Simulation summary

When H-doped Σ5 (310)[001] symmetric tilt grain boundary in fcc Ir (interstitial solute, areal density 4.28 nm⁻²) is calculated with r2SCAN, the closest H-Ir approach is 1.73 Å, the net atomic charge of the H solute from Bader analysis is -0.06 e and the expansion normal to the boundary relative to the clean boundary is 0.10 Å.